Simulation summary

MoReS$_4$ [Pmma], ultrathin sheet, 1L; PBE+D3(BJ); density of states within about 0.2 eV of the Fermi energy 0.511 states/eV per atom